Calculated properties

## Hf<sub>2</sub>IrRhCo<sub>2</sub>Ga<sub>2</sub> (P-4m2)
r2SCAN results
remark: doubtful: it includes the strain energy of another functional's geometry
mixing enthalpy with respect to F-43m HfRhCoGa and F-43m HfIrCoGa: -1.683 meV atom⁻¹